DFT results

With LDA, we obtain for Ba2Zn6In [P-3m1] a density of states N(E) averaged over approximately E_F ± 0.4 eV of 0.488 states/eV per atom.
With r2SCAN-L, we obtain for P substituting for Te (site 3 of 3) in Hf2TiSe3Te3 [P3m1] (1 in 12) a density of states N(E) averaged over approximately E_F ± 0.4 eV of 0.211 states/eV per atom.
Calculations on the point defect Si_Al in Sc9ZrAl2 [P4/mmm] (1 in 4) with BEEF-vdW yield a density of states N(E) averaged over approximately E_F ± 0.4 eV of 1.353 states/eV per atom.
With r2SCAN, we obtain for Ti3IrRh2 [P4/mmm] a density of states N(E) averaged over approximately E_F ± 0.4 eV of 0.972 states/eV per atom.
With OFR2, we obtain for the neutral point defect C_Ga (next to 6 Ga and 6 Mo) in VMo3Ga2C2 [P3m1] (32-atom cell) a density of states N(E) averaged over approximately E_F ± 0.4 eV of 0.575 states/eV per atom.
Calculations on SrPd2P4 [I4/mmm] with PBEsol yield a density of states N(E) averaged over approximately E_F ± 0.4 eV of 0.230 states/eV per atom, a G_H of 35.68 GPa, a Young's modulus (Voigt–Reuss–Hill average) of 96.20 GPa, an elastic stiffness coefficient c11 of 189.5 GPa, an elastic stiffness coefficient c12 of 51.80 GPa and an elastic stiffness coefficient c13 of 77.88 GPa.
Calculations on CoNiAl12 [P-1] with vdW-DF3-opt2 yield a density of states N(E) averaged over approximately E_F ± 0.4 eV of 0.399 states/eV per atom.
Calculations on the point defect Hf_Sc (next to 6 S) in ordered ScSe0.25S0.75 [Pm-3m] (1 in 16) with mBEEF yield a density of states N(E) averaged over approximately E_F ± 0.4 eV of 0.577 states/eV per atom.
Calculations on the point defect Be_Si in Ta2Si [I4/mcm] (1 in 8) with HSE06 yield a density of states N(E) averaged over approximately E_F ± 0.4 eV of 0.417 states/eV per atom.
With optB86b-vdW, we obtain for ordered SrMn2Si0.5Ge1.5 [Amm2] a density of states N(E) averaged over approximately E_F ± 0.4 eV of 0.839 states/eV per atom and a spin polarisation near the Fermi level of -15.77 %.
With vdW-DF3-opt1, we obtain for the neutral point defect Vac_Ti (14-fold site) in Ti6V7 [R-3m] (52-atom cell) a density of states N(E) averaged over approximately E_F ± 0.4 eV of 1.774 states/eV per atom.
With OFR2, we obtain for the point defect Ca_Y in Mg3Y3PdGa2 [P31m] (1 in 9) a density of states N(E) averaged over approximately E_F ± 0.4 eV of 0.737 states/eV per atom.
Calculations on Sb substituting for Sn in Rh4Zn2SnSi [P4/mmm] (1 in 4) with HSE06 yield a density of states N(E) averaged over approximately E_F ± 0.4 eV of 0.247 states/eV per atom.
With r2SCAN+rVV10, we obtain for the neutral point defect B_i in CoPd8 [I4/mmm] (27-atom cell) a density of states N(E) averaged over approximately E_F ± 0.4 eV of 0.943 states/eV per atom and a highest spin moment of any atom of 2.373 μB.
Calculations on a neutral Ir vacancy in Hf2TaIr [P4/mmm] (32-atom cell) with mBEEF yield a density of states N(E) averaged over approximately E_F ± 0.4 eV of 0.878 states/eV per atom.
Calculations on the neutral point defect V_O (site 1 of 4) in LaTi2AlO6 [Pmc2_1] (40-atom cell) with LDA yield a density of states N(E) averaged over approximately E_F ± 0.4 eV of 0.504 states/eV per atom.
With HSE06, we obtain for the point defect Nb_V (13-fold site) in V2P [Pnma] (12.5% Nb) a density of states N(E) averaged over approximately E_F ± 0.4 eV of 0.516 states/eV per atom.
With r2SCAN, we obtain for the neutral point defect V_Al (next to 4 N) in Ga4Al4N5As3 [Cm] (32-atom cell) (remark: doubtful: a label or description may not fit the structure that was computed) a density of states N(E) averaged over approximately E_F ± 0.4 eV of 0.110 states/eV per atom.
With LDA, we obtain for PuS [Fm-3m] a density of states N(E) averaged over approximately E_F ± 0.4 eV of 2.792 states/eV per atom, a spin polarisation near the Fermi level of 85.81 % and a highest spin moment of any atom of 4.764 μB.
With r2SCAN, we obtain for the neutral point defect V_Pt (next to 4 Mg and 5 Sc) in MgSc3Pt2 [Pmc2_1] (24-atom cell) a density of states N(E) averaged over approximately E_F ± 0.4 eV of 0.847 states/eV per atom.
Calculations on the neutral point defect Si_Pt in PtNi2Si3 [R3m] (24-atom cell) with PBEsol yield a density of states N(E) averaged over approximately E_F ± 0.4 eV of 0.377 states/eV per atom.
With vdW-DF2, we obtain for the point defect Zn_Pt (site 5 of 5) in CrRhPt14 [P4/mmm] (1 in 28) a density of states N(E) averaged over approximately E_F ± 0.4 eV of 1.248 states/eV per atom, a spin polarisation near the Fermi level of 13.91 %, a net μ_spin per cell of 3.959 μB and a highest spin moment of any atom of 2.342 μB.
Calculations on ordered Hf0.5Ti0.5FeIrGa [P-4m2] with PBEsol yield a density of states N(E) averaged over approximately E_F ± 0.4 eV of 0.327 states/eV per atom.
With HSE06, we obtain for a neutral Se vacancy (site 2 of 8) in TaNbW2Se8 [P3m1] (36-atom cell) a density of states N(E) averaged over approximately E_F ± 0.4 eV of 0.325 states/eV per atom.